Computed values

[PBE+D3(BJ)] ordered Sn₀.₂₅Ge₀.₆₂₅Si₀.₁₂₅ (space group Pm, #6), +4.5% strain applied along the [100] axis: energy relative to the unstrained cell = 13.82 meV/atom, uniaxial stress, positive in tension = 3.843 GPa
[DFT (PBEsol)] Sc₂GaN₃ (space group P3̄m1, #164), biaxial ε∥ = +0.5%, (0001) plane: energy relative to the unstrained cell = 0.697 meV/atom, mean in-plane stress, positive in tension = 2.415 GPa
[Stillinger-Weber (force field)] Cd₂HgZnTe₄ (space group P3m1, #156): lowest optical phonon at the zone centre (negative if imaginary) = 31.01 cm⁻¹
[LAK] Pb2SSe, sheet (remark: doubtful: the k-points may have missed a band edge, or a crossing of bands): ionization potential = 4.6 eV
[PET-OMat-S (machine-learned potential)] PbMg₂N₂ (space group P3̄m1, #164): lowest optical phonon at the zone centre (negative if imaginary) = 57.62 cm⁻¹
[DFT (PBEsol)] In₃GaNAs₃ (space group Pmm2, #25): elastic Debye temperature = 267.0 K
[DFT (PBEsol)] SnSiGe₈C₂ (space group Cm, #8): volume = 20 Å³/atom
[DFT (PBEsol)] ordered Ga₀.₂Al₀.₈As (space group Cm, #8): mean distance from the As site to its 4 nearest neighbours = 2.459 Å
[DFT (LDA)] TiNbCo₄ (space group F4̄3m, #216), under biaxial strain of +3.6% in the (111) plane, other dimensions fixed: magnetic moment = 0.1 μB/atom
[DFT (PBE)] WTi₄C₅ (space group R3̄m, #166), biaxial ε∥ = +2%, (101̄0) plane: strain normal to the (10-10) plane = -1.031 %
[DFT (LDA)] TiTaCo6 (space group P4/mmm), +1.5% biaxial strain in the (100) plane: magnetic moment = 0.0 μB/atom
[DFT (PBE)] InGaScAlO6 (space group R3), -1.5% uniaxial strain along [0001]: computed band gap = 2.9 eV
[DFT (LDA)] cubic Sc₂O₃ (remark: doubtful: it includes the strain energy of another functional's geometry): formation energy = -4.0 eV/atom [lab value: formation enthalpy = -1906.7 kJ/mol (298 K)]
[DFT (PBE)] CuInO2 (space group P4mm), at 2 GPa: lattice constant a = 3.972 Å, lattice constant c = 3.173 Å, density = 6.979 g/cm³, mean distance to the nearest neighbour = 2.070 Å, shortest distance from O to its first shell of neighbours = 1.997 Å, change in volume = -4.847 %
[DFT (PBEsol)] LuTaO₄ (space group Pmn2₁, #31): electron effective mass = 0.98 m_e
[DFT (LDA)] WMoS₂Te₂ (space group P6̄m2, #187): bulk modulus = 56 GPa
[DFT (PBEsol)] wurtzite MgTe (space group P6₃mc, #186), under biaxial strain of +2.4% in the (0001) plane, other dimensions fixed (remark: without LO-TO splitting): highest zone-center phonon = 245 cm-1
[PBEsol+D3(BJ)] Cd₂AsBr (space group P3m1, #156): volume = 29 Å³/atom
[DFT (r2SCAN)] CsCl-type LiMg (remark: without LO-TO splitting): highest zone-center phonon = 334 cm-1
[DFT (LDA)] ordered CdS₀.₅Se₀.₅, 2D form: ionization potential = 5.1 eV
[rSCAN] AsCl3 (space group R-3), at 1 GPa: hole mass (harmonic mean over directions) = 1.849 m_e
[DFT (LDA)] CaTi2S4 (space group C2/m): density of states within about 0.2 eV of the Fermi level = 0.597 states/eV per atom
[DFT (PBE)] Al₄AsPSb₂ (space group Pm, #6), P = 4.5 GPa: lattice constant a = 5.756 Å, lattice constant b = 4.097 Å, lattice constant c = 8.227 Å, density = 3.915 g/cm³, mean distance to the nearest neighbour = 2.439 Å, shortest distance from As to its first shell of neighbours = 2.427 Å
[PBE+D3(BJ)] InTe (space group P63/mmc), -1.2% biaxial strain in the (0001) plane: strain normal to the (0001) plane = 0.715 %
[GW (G0W0@PBE)] WMoSeTe₃ (space group P3m1, #156), P = 1 GPa (remark: doubtful): computed smallest direct gap = 1.073 eV
[DFT (PBEsol)] HfVS₃Se, 2D form: magnetic moment = 0.2 μB/atom
[PET-OMAD-S (machine-learned potential)] Pb3ZnS2Se2 (space group I4/mmm): formation energy = -0.4 eV/atom
[vdW-DF-cx] CdCl2-type CoCl₂ (space group R3̄m, #166): largest spin moment on one atom = 2.453 μB [lab value: ordered moment = 3.1 μB (rhombohedral, for Co, neutron diffraction)]
[DFT (r2SCAN)] K₂NiO₂ (space group I4/mmm, #139), biaxial ε∥ = -3%, (001) plane: magnetic moment = 0.4 μB/atom
[DFT (PBE)] IrSe₂ (space group P4₂/mnm, #136): resistivity times mean free path, ρλ (along c) = 12.56 10⁻¹⁶ Ω m²
[DFT (PBEsol)] TiCrN₂ (space group P4/mmm, #123), biaxial ε∥ = +2.4%, (110) plane: volume = 9 Å³/atom
[r²SCAN+rVV10] TiZrGe₂O₈ (space group I4̄m2, #119), at the lattice parameters of HfZrGe₂O₈ (remark: doubtful): electron effective mass = 4.24 m_e